Computed values

SiOCH, modeled as methylated amorphous SiO2 with 2.8 Si-CH3 and 1.4 OH per nm², reaction [CH3O3S]* + Ru(EtCp)2 → EtCp* + [CH3O3S]Ru(EtCp) (Ru(EtCp)2 = bis(ethylcyclopentadienyl)ruthenium) at a full inhibitor layer of methanesulfonic acid (bound by MeSO3H + OH* → CH3SO3* + H2O; 0.7 per nm²), lateral cell area 1.45 nm², under 10 Pa of gas by transition-state theory on ωB97M-V//r2SCAN+rVV10 (remark: not checked against measurements; a higher saddle may lie on the way; from a constrained structure, not a true saddle; one patch of a glass that a learned potential made; the slab may have a lower form; with estimated vibrations) -> log10 of the rate constant of the reaction from the adsorbed state in s⁻¹ (250 °C) -26.0
Y,Sc-codoped t-HfO2 (P42/nmc) with 3.12% Y and 3.12% Sc on the cation sublattice and 1.56% of O sites vacant for charge compensation, stress-free, Hf30YScO63 SQS supercell, one configuration by LDA (remark: not checked against measurements; the tetragonal cell is distorted, and is tetragonal only on average) -> shortest edge of the pseudocubic cell 5.013 Å, middle edge of the pseudocubic cell 5.040 Å, longest edge of the pseudocubic cell 5.099 Å
wurtzite Zn0.67Mg0.33O with scandium substituted on 4.17% of cation sites and a compensating cation-vacancy concentration of 2.08% of cation sites, stress-free, Zn29Mg16Sc2O48 SQS supercell, one configuration by r²SCAN (remark: not checked against measurements) -> lattice constant a 3.277 Å, lattice constant c 5.096 Å
β-Ga2O3 in C2/m, #12, oxygen–gallium divacancy (V_O–V_Ga), lowest formation energy configuration for each q by r²SCAN (remark: not checked against measurements) -> transition level above valence band (0/-1) 1.07 eV, pressure coefficient of the transition level's height above the valence band (0/-1) 18 meV/GPa, pressure coefficient of the transition level's depth below the conduction band (0/-1) 27 meV/GPa
the sublimation Fe2(C4H14NSi2)4(s) → Fe2(C4H14NSi2)4(g) (C4H14NSi2 has SMILES C[SiH](C)[N-][SiH](C)C), molecular crystal, space group P-1, 1 formula unit per primitive cell by rev-vdW-DF2 (remark: this method missed its lab check on differences between like compounds; the crystal's bond lengths may be wrong, to judge by measurements; this functional's sublimation energies depend on the pseudopotentials) -> static sublimation energy (no vibrations) 167.9 kJ/mol, sublimation enthalpy at 298 K (estimated as the static energy minus 2RT) 162.9 kJ/mol, energy to separate the crystal into unrelaxed molecules 186.2 kJ/mol, energy change of a free molecule on relaxing from its shape in the crystal -18.4 kJ/mol
MoCl5 adsorbed on Si-terminated tetragonal MoSi2(112) precovered with 16.9 Si per nm², 1.24 nm² cell by optB88-vdW//rev-vdW-DF2 (remark: the same calculation in rev-vdW-DF2 missed its lab check on clean surfaces; the surface itself rearranges; the layer rearranges into a lower form than its reference; an adsorbed state may be short-lived; the layer has a lower arrangement that the search missed) -> change in adsorption energy from the clean surface (positive if weaker) 0.26 eV
Si2ON2 in Cmc21, interstitial F by r2SCAN with HSE06 band edges (remark: a lower state may be missing; the host's gap may be too narrow) -> transition level above valence band (+1/0) 0.87 eV, transition level below conduction band (+1/0) 5.75 eV, transition level above valence band (0/-1) 1.27 eV, transition level below conduction band (0/-1) 5.35 eV
Mo (bcc) Σ57[-111](871) STGB by RPBE (remark: not checked against measurements) -> work of separation 4.07 J/m²